Relaxed structures from a DFT study of interstitial H near the interface of Al2O3 on Ge(001)

They can include metastable forms and reference structures, such as a clean host or a free molecule. Learned potentials proposed many of the starting structures, and made any amorphous part.

A periodic cell (Al52Ge96H5O90, net moment 1 μB), relaxed in r2SCAN:
243
Lattice="11.3521 0 0 0 11.3521 0 0.9681 0.4424 29.8057" pbc="T T T"
O 8.51 8.755 0.084
Ge 5.02 10.566 0.421
Ge 2.062 1.955 0.509
Ge 4.398 4.223 0.476
Ge 7.484 1.41 0.697
Ge 10.583 4.863 0.718
Ge 1.064 6.522 0.81
Ge 7.455 7.443 0.833
Ge 9.877 9.705 0.877
Ge 3.349 0.308 1.883
Ge 5.972 2.923 1.909
Ge 0.286 3.017 1.9
Ge 3.071 5.722 1.947
Ge 5.82 8.788 1.976
Ge 8.842 5.84 2.091
Ge 0.234 8.454 2.064
Ge 8.764 0.044 2.198
Ge 1.751 10.1 3.206
Ge 4.458 7.235 3.324
Ge 10.279 1.534 3.376
Ge 7.334 4.393 3.36
Ge 4.632 1.58 3.493
Ge 1.752 4.283 3.451
Ge 7.327 9.978 3.542
Ge 10.183 7.212 3.616
Ge 0.357 0.11 4.755
Ge 8.797 2.954 4.768
Ge 5.925 5.833 4.766
Ge 3.076 8.661 4.751
Ge 5.975 0.11 4.904
Ge 3.15 2.921 4.896
Ge 0.31 5.722 4.86
Ge 8.761 8.62 4.97
Ge 10.213 4.328 6.241
Ge 4.55 4.405 6.242
Ge 1.695 7.216 6.229
Ge 4.513 10.024 6.23
Ge 10.248 10.082 6.238
Ge 1.722 1.481 6.267
Ge 7.415 1.542 6.265
Ge 7.333 7.167 6.294
Ge 0.279 2.914 7.649
Ge 8.834 0.124 7.683
Ge 5.965 2.966 7.651
Ge 8.799 5.746 7.653
Ge 3.124 5.804 7.661
Ge 0.267 8.617 7.652
Ge 5.928 8.623 7.665
Ge 3.134 11.424 7.67
Ge 4.551 1.512 9.071
Ge 10.236 1.532 9.114
Ge 1.702 4.342 9.066
Ge 7.398 4.345 9.081
Ge 4.531 7.214 9.091
Ge 10.202 7.174 9.079
Ge 1.705 10.017 9.06
Ge 7.377 10.034 9.076
Ge 3.107 2.9 10.492
Ge 8.782 2.926 10.515
Ge 5.988 5.795 10.454
Ge 11.648 5.765 10.496
Ge 3.088 8.607 10.489
Ge 8.779 8.589 10.496
Ge 5.995 11.484 10.507
Ge 11.684 11.454 10.473
Ge 4.578 4.35 11.814
Ge 10.249 10.037 11.826
Ge 10.214 4.33 11.912
Ge 1.69 7.205 11.937
Ge 4.498 10.06 11.857
Ge 1.705 1.48 11.982
Ge 7.409 1.522 11.993
Ge 7.352 7.174 11.954
Ge 3.19 5.746 13.22
Ge 5.954 3.02 13.327
Ge 5.865 8.644 13.278
Ge 11.64 8.708 13.309
Ge 8.942 11.428 13.311
Ge 11.543 2.845 13.373
Ge 8.814 5.736 13.351
Ge 3.148 11.401 13.412
Ge 1.741 4.316 14.563
Ge 7.369 10.057 14.57
Ge 4.507 7.152 14.734
Ge 10.197 7.289 14.676
Ge 4.655 1.491 14.757
Ge 7.506 4.222 14.844
Ge 1.646 10.062 14.897
Ge 10.331 1.346 14.995
Ge 11.758 5.869 15.841
Ge 6.565 0.526 15.926
Ge 2.996 2.816 16.032
Ge 6.347 6.059 15.959
Ge 8.592 8.586 16.03
Ge 2.801 8.302 16.133
Ge 8.4 2.267 16.158
Ge 0.729 0.368 16.613
O 7.508 7.241 16.7
O 1.501 7.029 16.843
H 11.064 5.146 17.011
O 1.788 1.957 17.163
H 6.16 11.498 17.337
O 3.571 9.113 17.445
O 9.107 9.523 17.384
O 3.402 3.756 17.527
H 5.45 2.389 17.589
O 5.983 3.207 17.601
O 5.756 5.907 17.697
O 8.672 2.478 17.947
O 11.699 11.015 18.141
O 6.457 9.173 18.18
Al 4.884 4.462 18.253
Al 6.605 7.394 18.547
Al 1.805 3.22 18.59
Al 1.002 6.77 18.619
Al 4.763 9.185 18.675
O 1.736 5.141 18.877
Al 7.084 2.471 18.978
O 11.407 3.108 19.015
Al 8.384 9.377 19.001
O 5.84 1.27 19.147
O 1.298 8.334 19.218
O 10.758 6.218 19.358
O 8.144 7.591 19.395
Al 11.718 9.781 19.425
Al 9.907 2.226 19.588
O 5.049 7.692 19.58
O 4.441 4.755 19.868
O 10.08 9.162 19.85
O 4.452 10.425 19.898
O 6.913 3.844 20.094
Al 11.162 4.603 20.108
O 7.712 10.623 20.067
O 8.219 1.788 20.185
O 2.524 3.036 20.222
Al 6.043 11.291 20.187
Al 2.736 4.925 20.405
Al 9.786 7.442 20.356
O 10.313 0.694 20.603
O 9.731 3.748 20.69
O 1.383 10.694 20.723
O 2.985 6.567 21.137
Al 3.121 10.502 21.094
Al 5.678 4.446 21.224
Al 8.564 0.338 21.337
O 1.064 4.964 21.328
Al 4.548 7.534 21.293
Al 8.18 3.222 21.405
Al 11.658 0.436 21.687
O 5.656 6.158 21.708
O 11.171 7.377 21.747
O 8.773 6.989 21.835
Al 2.722 2.415 21.893
O 3.453 0.685 22.014
Al 1.406 6.619 21.966
O 3.531 9.017 22.006
O 6.236 11.546 21.956
O 4.543 3.351 22.088
O 6.254 8.526 22.127
O 0.976 1.913 22.329
Al 7.076 6.981 22.328
O 8.609 1.775 22.484
O 7.245 4.292 22.466
O 8.505 10.385 22.69
Al 4.914 0.636 23.06
Al 10.028 7.116 23.084
Al 6.767 9.896 23.116
O 11.274 10.903 23.18
O 2.56 3.276 23.517
O 1.72 6.709 23.628
Al 4.279 3.497 23.847
Al 3.86 9.102 23.768
O 5.116 10.413 23.864
O 7.392 6.48 24.004
Al 9.752 10.284 24.005
Al 0.877 2.706 24.063
Al 8.804 1.886 24.191
Al 7.108 4.617 24.191
O 9.99 8.479 24.193
O 4.823 1.859 24.317
O 10.369 5.801 24.258
O 10.264 2.899 24.403
O 4.442 7.63 24.385
O 5.286 4.808 24.563
O 2.583 10.031 24.648
Al 1.042 10.927 24.588
O 7.348 2.782 24.661
Al 12.113 5.932 24.753
O 7.14 9.165 24.851
O 9.006 11.644 24.978
O 1.304 1.249 25.07
O 0.841 4.241 25.199
Al 9.926 4.392 25.406
Al 7.638 7.517 25.404
Al 4.896 6.381 25.453
O 11.191 10.089 25.595
O 8.154 4.732 25.741
Al 10.711 8.271 25.962
Al 5.159 1.501 26.064
O 6.565 0.416 26.197
O 12.008 6.989 26.168
Al 6.42 10.012 26.294
Al 7.288 3.262 26.409
O 9.041 7.669 26.435
Al 3.246 10.15 26.377
O 3.718 0.585 26.455
O 6.33 6.923 26.489
O 2.762 3.1 26.639
O 3.77 5.892 26.726
Al 8.386 11.73 26.736
Al 2.123 1.446 26.778
O 5.607 3.022 26.849
Al 0.914 3.837 26.976
O 2.764 8.507 26.969
O 4.881 9.613 26.971
O 8.457 2.173 27.061
O 10.447 4.04 27.064
O 1.69 10.968 27.23
Al 2.146 6.83 27.281
O 7.92 9.998 27.334
Al 11.258 10.59 27.448
O 11.947 2.172 27.526
O 9.988 0.416 27.562
Al 3.499 4.334 27.593
O 10.714 8.926 27.676
Al 10.14 2.284 27.807
O 1.793 5.08 27.872
Al 8.978 8.697 27.97
Al 6.388 6.836 28.292
Al 3.873 8.614 28.45
O 6.242 5.191 28.873
O 7.992 7.472 28.903
H 5.55 10.525 28.871
O 2.633 1.353 28.969
O 2.535 7.333 28.98
Al 2.129 11.04 29.001
H 10.966 5.043 29.15
O 5.237 7.79 29.093
O 11.762 10.816 29.317
O 3.962 3.761 29.359
O 9.667 2.578 29.498
O 3.289 9.921 29.469
O 7.326 0.735 29.671

A periodic cell (Al52Ge96H5O90, net moment 1 μB), relaxed in r2SCAN:
243
Lattice="11.3521 0 0 0 11.3521 0 0.9681 0.4424 29.8057" pbc="T T T"
O 8.512 8.757 0.088
Ge 5.017 10.574 0.422
Ge 2.059 1.952 0.511
Ge 4.398 4.224 0.479
Ge 7.484 1.415 0.7
Ge 10.582 4.874 0.719
Ge 1.064 6.532 0.812
Ge 7.455 7.45 0.842
Ge 9.876 9.712 0.88
Ge 3.35 0.317 1.888
Ge 5.975 2.932 1.911
Ge 0.285 3.026 1.897
Ge 3.073 5.735 1.943
Ge 5.82 8.8 1.978
Ge 8.845 5.852 2.097
Ge 0.237 8.466 2.066
Ge 8.767 0.055 2.199
Ge 1.751 10.116 3.208
Ge 4.458 7.25 3.323
Ge 10.279 1.551 3.377
Ge 1.751 4.3 3.443
Ge 7.335 4.407 3.362
Ge 4.633 1.597 3.492
Ge 7.325 9.995 3.541
Ge 10.185 7.229 3.616
Ge 0.357 0.128 4.758
Ge 8.797 2.97 4.77
Ge 5.926 5.85 4.767
Ge 3.076 8.678 4.752
Ge 5.977 0.131 4.901
Ge 3.152 2.947 4.887
Ge 0.312 5.741 4.855
Ge 8.765 8.643 4.963
Ge 4.547 4.429 6.24
Ge 10.215 4.353 6.236
Ge 1.693 7.237 6.228
Ge 4.513 10.049 6.224
Ge 10.246 10.104 6.238
Ge 1.728 1.511 6.256
Ge 7.412 1.563 6.265
Ge 7.339 7.195 6.284
Ge 0.283 2.939 7.641
Ge 5.96 2.99 7.648
Ge 8.797 5.773 7.646
Ge 8.834 0.15 7.68
Ge 3.126 5.834 7.66
Ge 0.265 8.639 7.65
Ge 5.931 8.649 7.653
Ge 3.134 11.455 7.663
Ge 1.697 10.056 9.044
Ge 4.549 1.538 9.073
Ge 10.237 1.567 9.098
Ge 1.708 4.364 9.059
Ge 7.384 4.386 9.065
Ge 10.201 7.196 9.079
Ge 4.534 7.253 9.081
Ge 7.375 10.059 9.069
Ge 5.977 5.83 10.448
Ge 3.105 2.926 10.502
Ge 8.78 2.972 10.479
Ge 11.645 5.772 10.489
Ge 8.765 8.608 10.492
Ge 3.101 8.669 10.463
Ge 5.989 11.502 10.505
Ge 11.677 11.49 10.46
Ge 4.577 4.39 11.815
Ge 10.232 10.075 11.8
Ge 7.412 1.576 11.945
Ge 10.199 4.349 11.906
Ge 1.72 7.236 11.87
Ge 4.492 10.102 11.876
Ge 1.692 1.502 11.984
Ge 7.332 7.203 11.961
Ge 3.167 5.785 13.211
Ge 11.631 8.689 13.219
Ge 5.967 3.045 13.307
Ge 8.81 5.765 13.348
Ge 5.829 8.656 13.299
Ge 8.898 11.465 13.272
Ge 11.502 2.843 13.368
Ge 3.156 11.465 13.433
Ge 1.66 4.373 14.498
Ge 7.307 10.144 14.541
Ge 10.178 7.363 14.64
Ge 4.597 1.643 14.772
Ge 7.523 4.238 14.846
Ge 4.519 7.126 14.774
Ge 1.656 9.982 14.789
Ge 10.299 1.313 14.985
Ge 11.699 5.918 15.806
Ge 6.481 0.599 15.909
Ge 3.142 3.229 16.003
Ge 6.406 6.09 15.985
Ge 8.586 8.704 15.968
Ge 2.781 8.264 16.125
Ge 8.375 2.253 16.181
Ge 0.715 11.512 16.518
O 7.57 7.334 16.593
O 3.927 4.634 16.741
O 1.442 7.045 16.844
H 11 5.183 16.967
H 6.109 11.515 17.313
O 2.3 2.428 17.351
O 9.1 9.599 17.358
O 3.467 9.103 17.467
O 5.889 3.122 17.701
H 5.31 2.337 17.799
O 6.063 5.924 17.785
O 8.626 2.439 17.985
O 11.742 10.76 18.044
Al 4.967 4.598 18.135
O 6.391 9.185 18.144
Al 1.018 6.674 18.611
Al 6.641 7.46 18.579
Al 1.658 3.21 18.735
Al 4.707 9.151 18.651
O 1.813 5.059 18.805
Al 7.026 2.408 19.009
Al 8.506 9.396 19.002
O 11.301 3.091 19.074
O 5.823 1.168 19.175
O 1.35 8.182 19.336
O 10.749 6.16 19.357
O 8.191 7.636 19.381
Al 11.806 9.666 19.429
Al 9.82 2.191 19.624
O 5.043 7.674 19.573
O 4.432 4.691 19.764
O 10.149 9.126 19.845
O 4.429 10.363 19.911
O 6.895 3.775 20.134
O 7.739 10.559 20.081
O 8.165 1.728 20.225
Al 11.047 4.58 20.189
Al 6.048 11.176 20.179
O 2.486 3.02 20.283
Al 2.759 4.889 20.382
Al 9.803 7.417 20.36
O 10.285 0.672 20.615
O 1.384 10.662 20.712
O 9.655 3.706 20.763
O 3.013 6.503 21.149
Al 3.119 10.47 21.108
Al 5.634 4.415 21.18
O 1.041 4.968 21.276
Al 4.553 7.51 21.287
Al 8.532 11.645 21.369
Al 8.108 3.165 21.452
Al 11.64 0.396 21.681
O 5.655 6.12 21.663
O 11.154 7.351 21.749
O 8.764 6.946 21.825
Al 2.707 2.381 21.928
Al 1.408 6.61 21.931
O 3.449 0.653 22.03
O 3.513 8.976 22.017
O 6.233 11.463 21.956
O 4.491 3.367 22.078
O 6.24 8.471 22.137
O 0.96 1.869 22.344
Al 7.068 6.92 22.326
O 8.564 1.723 22.52
O 7.206 4.263 22.498
O 8.496 10.334 22.708
Al 4.916 0.586 23.062
Al 10.014 7.084 23.086
Al 6.756 9.843 23.126
O 11.265 10.862 23.178
O 2.546 3.232 23.546
O 1.7 6.68 23.601
Al 4.27 3.479 23.846
Al 3.843 9.062 23.777
O 5.104 10.37 23.878
O 7.385 6.45 24.011
Al 9.745 10.249 24.017
Al 0.857 2.671 24.077
Al 8.792 1.854 24.218
Al 7.093 4.587 24.214
O 9.982 8.444 24.2
O 4.837 1.838 24.295
O 10.358 5.77 24.257
O 10.253 2.869 24.414
O 4.429 7.595 24.396
O 5.272 4.782 24.581
O 2.573 10.004 24.65
Al 1.033 10.897 24.586
O 7.344 2.756 24.691
Al 12.106 5.907 24.741
O 7.132 9.132 24.862
O 9.005 11.61 24.994
O 1.287 1.217 25.079
O 0.827 4.218 25.201
Al 9.92 4.368 25.413
Al 7.637 7.487 25.411
Al 4.891 6.356 25.468
O 11.186 10.06 25.599
O 8.148 4.713 25.759
Al 10.709 8.243 25.967
Al 5.164 1.482 26.052
O 6.563 0.391 26.198
O 12.009 6.965 26.159
Al 6.416 9.988 26.3
O 3.715 0.571 26.438
Al 7.285 3.242 26.435
O 9.039 7.646 26.446
Al 3.243 10.134 26.375
O 6.327 6.902 26.498
O 2.754 3.084 26.642
O 3.766 5.874 26.741
Al 8.384 11.704 26.75
Al 2.12 1.427 26.775
O 5.601 2.996 26.858
Al 0.908 3.819 26.98
O 2.763 8.489 26.965
O 4.875 9.599 26.981
O 8.454 2.147 27.077
O 10.442 4.017 27.07
O 1.693 10.95 27.234
Al 2.143 6.812 27.281
O 7.916 9.977 27.343
O 11.946 2.152 27.53
Al 11.261 10.568 27.452
Al 3.489 4.316 27.6
O 9.989 11.744 27.57
O 10.717 8.902 27.682
Al 10.141 2.262 27.813
O 1.784 5.064 27.877
Al 8.98 8.68 27.976
Al 6.39 6.824 28.3
Al 3.873 8.601 28.447
O 6.25 5.178 28.875
O 7.992 7.464 28.916
H 5.54 10.535 28.874
O 2.639 1.342 28.973
O 2.53 7.324 28.977
Al 2.133 11.029 29.005
O 5.234 7.774 29.097
H 10.963 5.061 29.151
O 11.766 10.807 29.316
O 3.961 3.757 29.365
O 9.674 2.572 29.502
O 3.29 9.906 29.471
O 7.325 0.741 29.675

A periodic cell (Al52Ge96H5O90, charge -1), relaxed in r2SCAN:
243
Lattice="11.3521 0 0 0 11.3521 0 0.9681 0.4424 29.8057" pbc="T T T"
O 8.506 8.774 0.089
Ge 5.005 10.592 0.425
Ge 2.057 1.958 0.51
Ge 4.394 4.232 0.487
Ge 7.479 1.426 0.705
Ge 10.573 4.893 0.716
Ge 1.059 6.544 0.81
Ge 7.449 7.467 0.852
Ge 9.874 9.726 0.884
Ge 3.34 0.333 1.898
Ge 5.971 2.947 1.917
Ge 0.271 3.038 1.887
Ge 3.061 5.745 1.948
Ge 5.806 8.817 1.977
Ge 8.836 5.867 2.101
Ge 0.227 8.477 2.07
Ge 8.757 0.067 2.203
Ge 1.732 10.135 3.212
Ge 4.439 7.269 3.323
Ge 10.261 1.572 3.376
Ge 1.732 4.311 3.444
Ge 7.319 4.429 3.366
Ge 4.62 1.617 3.499
Ge 7.308 10.014 3.543
Ge 10.17 7.246 3.621
Ge 0.336 0.15 4.757
Ge 8.778 2.991 4.772
Ge 5.905 5.874 4.768
Ge 3.055 8.697 4.753
Ge 5.959 0.15 4.907
Ge 3.134 2.965 4.893
Ge 0.294 5.756 4.859
Ge 8.745 8.663 4.967
Ge 10.189 4.375 6.24
Ge 4.523 4.456 6.243
Ge 1.668 7.26 6.23
Ge 4.485 10.073 6.224
Ge 10.222 10.13 6.239
Ge 1.7 1.532 6.256
Ge 7.389 1.589 6.269
Ge 7.308 7.223 6.287
Ge 0.258 2.963 7.644
Ge 8.766 5.802 7.642
Ge 3.102 0.124 7.662
Ge 8.807 0.176 7.684
Ge 5.935 3.018 7.652
Ge 3.096 5.858 7.664
Ge 5.897 8.678 7.659
Ge 11.59 8.663 7.653
Ge 4.507 1.57 9.065
Ge 10.209 1.594 9.103
Ge 1.674 4.393 9.065
Ge 7.355 4.422 9.068
Ge 10.164 7.225 9.077
Ge 4.494 7.284 9.087
Ge 1.667 10.08 9.052
Ge 7.337 10.096 9.07
Ge 5.946 0.197 10.499
Ge 11.645 0.162 10.467
Ge 3.068 2.951 10.504
Ge 8.759 3.016 10.478
Ge 11.603 5.803 10.49
Ge 5.936 5.862 10.451
Ge 8.727 8.642 10.485
Ge 3.058 8.69 10.485
Ge 4.53 4.423 11.818
Ge 10.181 10.106 11.798
Ge 7.368 1.635 11.925
Ge 10.18 4.378 11.928
Ge 1.651 7.262 11.892
Ge 4.457 10.142 11.872
Ge 1.654 1.537 11.99
Ge 7.292 7.242 11.957
Ge 8.873 0.208 13.232
Ge 3.1 5.795 13.217
Ge 11.576 8.739 13.246
Ge 5.951 3.114 13.313
Ge 8.75 5.791 13.346
Ge 5.799 8.705 13.297
Ge 11.452 2.845 13.403
Ge 3.095 11.473 13.432
Ge 1.627 4.369 14.55
Ge 7.278 10.248 14.487
Ge 4.567 1.677 14.719
Ge 4.438 7.182 14.74
Ge 10.093 7.388 14.653
Ge 1.49 10.12 14.828
Ge 7.474 4.333 14.913
Ge 10.305 1.24 15.005
Ge 11.618 5.924 15.806
Ge 6.451 0.703 15.88
Ge 3.248 3.291 16.003
Ge 6.292 6.211 16.044
Ge 2.647 8.313 16.032
Ge 8.514 8.813 15.957
Ge 8.387 2.296 16.167
O 4.095 4.728 16.602
O 7.271 7.665 16.669
Ge 0.857 0.313 16.761
O 1.355 7.061 16.845
H 10.916 5.176 16.957
H 6.064 11.396 17.184
O 3.423 9.046 17.392
O 9.047 9.699 17.352
O 2.645 2.525 17.482
O 6.058 3.167 17.698
O 6.033 6.038 17.846
O 8.694 2.413 17.979
Al 5.082 4.532 18.044
O 11.829 10.557 18.073
O 6.175 9.453 18.521
Al 1.037 6.662 18.603
Al 6.609 7.632 18.596
Al 1.712 3.182 18.741
Al 4.433 9.085 18.745
H 5.052 1.191 18.76
O 1.792 5.039 18.796
Al 7.04 2.463 18.948
O 11.349 3.041 19.049
Al 8.77 9.422 19.036
O 5.879 1.055 19.235
O 10.762 6.154 19.345
O 8.213 7.724 19.351
O 1.504 8.09 19.434
Al 11.947 9.577 19.49
Al 9.81 2.171 19.577
O 4.377 4.65 19.645
O 4.971 7.654 19.62
O 10.296 9.042 19.873
O 4.248 10.409 19.881
Al 6.127 10.768 19.948
O 7.912 10.558 20.032
Al 11.079 4.548 20.136
O 8.138 1.739 20.194
O 6.857 3.73 20.232
O 2.486 3.011 20.326
Al 2.738 4.883 20.359
Al 9.832 7.368 20.381
O 10.27 0.695 20.635
O 9.669 3.693 20.689
O 1.375 10.629 20.794
Al 5.476 4.381 21.023
O 3.063 6.425 21.221
Al 3.099 10.459 21.189
O 1.037 4.961 21.259
Al 8.458 0.319 21.358
Al 4.601 7.454 21.36
Al 8.135 3.213 21.456
Al 11.611 0.395 21.698
O 5.648 5.997 21.657
O 8.799 6.928 21.82
O 11.18 7.326 21.773
O 6.239 11.264 21.791
Al 1.431 6.583 21.942
Al 2.714 2.351 21.955
O 3.536 8.947 22.044
O 3.464 0.642 22.062
O 4.536 3.312 22.059
O 6.273 8.3 22.137
Al 7.123 6.675 22.329
O 0.972 1.85 22.376
O 8.485 1.734 22.517
O 7.564 4.466 22.562
O 8.488 10.32 22.699
Al 5.006 0.529 22.967
Al 10.031 7.068 23.101
Al 6.773 9.728 23.072
O 11.256 10.86 23.199
O 2.599 3.203 23.567
O 1.714 6.661 23.616
Al 4.338 3.437 23.827
Al 3.864 9.045 23.796
O 5.152 10.331 23.835
Al 9.731 10.236 24.003
Al 0.887 2.655 24.094
O 7.397 6.461 24.069
O 4.92 1.781 24.229
Al 8.8 1.853 24.207
Al 7.176 4.595 24.247
O 9.995 8.437 24.209
O 10.373 5.762 24.284
O 10.269 2.852 24.411
O 4.445 7.57 24.399
O 5.327 4.755 24.56
Al 1.041 10.886 24.593
O 7.363 2.765 24.693
O 2.592 9.998 24.652
Al 12.12 5.894 24.757
O 7.156 9.123 24.861
O 9.025 11.608 24.985
O 1.299 1.202 25.099
O 0.846 4.201 25.205
Al 9.944 4.348 25.421
Al 7.659 7.499 25.438
Al 4.932 6.329 25.459
O 11.218 10.041 25.621
O 8.181 4.696 25.807
Al 5.192 1.457 26.005
Al 10.731 8.239 25.982
O 12.029 6.957 26.171
O 6.591 11.733 26.186
Al 6.439 9.983 26.29
O 3.736 0.568 26.411
Al 7.298 3.225 26.444
Al 3.261 10.131 26.377
O 6.345 6.899 26.513
O 9.064 7.646 26.466
O 2.764 3.072 26.65
O 3.794 5.854 26.729
Al 8.408 11.693 26.741
Al 2.144 1.414 26.79
O 5.604 2.973 26.83
Al 0.935 3.801 26.989
O 2.791 8.478 26.96
O 4.896 9.602 26.974
O 8.469 2.131 27.081
O 10.47 3.997 27.076
O 1.724 10.939 27.248
Al 2.169 6.802 27.279
O 7.935 9.971 27.34
Al 11.287 10.559 27.461
O 11.968 2.136 27.55
Al 3.513 4.304 27.596
O 10.01 11.733 27.567
O 10.741 8.895 27.704
Al 10.159 2.25 27.82
O 1.808 5.057 27.874
Al 9 8.682 27.993
Al 6.403 6.822 28.31
Al 3.886 8.594 28.45
O 6.248 5.175 28.878
O 8.001 7.466 28.925
H 5.537 10.559 28.871
O 2.671 1.333 28.97
O 2.543 7.319 28.975
Al 2.151 11.024 29.02
H 10.962 5.09 29.142
O 5.248 7.776 29.103
O 11.781 10.815 29.325
O 3.971 3.755 29.363
O 9.676 2.569 29.503
O 3.304 9.895 29.477
O 7.315 0.758 29.678
